Simulation summary

r2SCAN+SOC run on La3N2S (space group P-3m1, #164), (11-20) surface, 5.7 Å thin film finished: electronic density of states near the Fermi level (within about 0.2 eV) = 0.537 states/eV per atom
HSE run on Al2CoIr (space group P4/mmm, #123) finished: electronic density of states near the Fermi level (within about 0.2 eV) = 0.195 states/eV per atom, spin polarization P close to the Fermi level = 22.91 %, maximum site-projected spin moment = 0.911 Bohr magnetons
r²SCAN run on GaSb2Y6 (space group P-62m, #189), (10-10) surface, 7.1 Å thin film finished: electronic density of states near the Fermi level (within about 0.2 eV) = 1.069 states/eV per atom
GGA-PBEsol run on GaLaPd2 (space group R-3m, #166), (10-10) surface, 7.6 Å thin film finished: electronic density of states near the Fermi level (within about 0.2 eV) = 0.633 states/eV per atom
HSE run on BaCuPdSb2 (space group P4/nmm, #129), (100) surface, 4.7 Å thin film (remark: doubtful) finished: electronic density of states near the Fermi level (within about 0.2 eV) = 0.296 states/eV per atom
GGA-PBEsol run on Ba2CuO3 (space group Immm, #71), (100) surface, 3.8 Å thin film (remark: doubtful) finished: electronic density of states near the Fermi level (within about 0.2 eV) = 0.262 states/eV per atom
HSE run on Sc6AsS5 (space group C2/m), (010) surface, 11.0 Å film finished: electronic density of states near the Fermi level (within about 0.2 eV) = 0.346 states/eV per atom
WC run on AuInMg, (110)-oriented film, thickness t ≈ 9 Å finished: electronic density of states near the Fermi level (within about 0.2 eV) = 0.390 states/eV per atom
BLYP run on Au2CaMg (space group R-3m, #166), (11-20) surface, 11.6 Å thin film finished: electronic density of states near the Fermi level (within about 0.2 eV) = 0.378 states/eV per atom
LDA run on La, (0001)-oriented film, ~15 Å thick, outermost La replaced by Ca finished: electronic density of states near the Fermi level (within about 0.2 eV) = 2.302 states/eV per atom
r²SCAN run on AuGa (space group P63/mmc, #194) finished: electronic density of states near the Fermi level (within about 0.2 eV) = 0.320 states/eV per atom, ⟨vF⟩ = 11.10 10⁵ m/s
r²SCAN run on InNZr2 (space group Cmcm, #63), (001) surface, 6.9 Å thin film finished: electronic density of states near the Fermi level (within about 0.2 eV) = 0.648 states/eV per atom
HSE03 run on Co2Pt2NiAl (space group P4mm), (110) surface, 3.8 Å film finished: electronic density of states near the Fermi level (within about 0.2 eV) = 0.296 states/eV per atom, maximum site-projected spin moment = 2.586 Bohr magnetons
GGA-PBEsol run on CaGe2Rh2 (space group I4/mmm, #139), (100) surface, 4.1 Å thin film finished: electronic density of states near the Fermi level (within about 0.2 eV) = 0.671 states/eV per atom
GGA-PBEsol run on NiTa8 (space group I4/mmm, #139) finished: electronic density of states near the Fermi level (within about 0.2 eV) = 0.868 states/eV per atom
r2SCAN+rVV10 run on MgIrGe (space group P4/nmm), (100) surface, 12.2 Å film finished: electronic density of states near the Fermi level (within about 0.2 eV) = 0.463 states/eV per atom
HSE run on CoNb2Ni3 (space group P63/mmc, #194), (10-10) surface, 4.1 Å thin film finished: electronic density of states near the Fermi level (within about 0.2 eV) = 0.448 states/eV per atom, spin polarization P close to the Fermi level = 4.32 %, maximum site-projected spin moment = 2.090 Bohr magnetons
GGA-PBEsol run on Al5Co2Ni (space group I4mm, #107), (100) surface, 5.9 Å thin film finished: electronic density of states near the Fermi level (within about 0.2 eV) = 0.619 states/eV per atom
HSE run on N4Sc4Ti (space group I4/m, #87), (100) surface, 13.9 Å thin film finished: electronic density of states near the Fermi level (within about 0.2 eV) = 0.323 states/eV per atom
r2SCAN+rVV10 run on AgCoLa2 (space group P21/m, #11), (010) surface, 6.7 Å thin film finished: electronic density of states near the Fermi level (within about 0.2 eV) = 0.673 states/eV per atom
r2SCAN+rVV10 run on C3W4 (space group R-3m, #166), (11-20) surface, 6.0 Å thin film finished: electronic density of states near the Fermi level (within about 0.2 eV) = 0.481 states/eV per atom
GGA-PBEsol run on HfPtSr (space group P4/nmm, #129) finished: electronic density of states near the Fermi level (within about 0.2 eV) = 0.866 states/eV per atom, shear modulus (VRH average) = 26.25 GPa, modulus of elasticity (Hill average) = 68.84 GPa, C11 = 124.7 GPa, C12 = 42.63 GPa, C13 = 41.76 GPa
LDA run on MgSr2Zn (space group P4/mmm, #123), (110) surface, 5.5 Å thin film (remark: doubtful) finished: electronic density of states near the Fermi level (within about 0.2 eV) = 0.862 states/eV per atom
r2SCAN+D3(BJ) run on Ca3Mg4 (space group P63/m, #176), (0001) surface, 8.2 Å thin film finished: electronic density of states near the Fermi level (within about 0.2 eV) = 0.806 states/eV per atom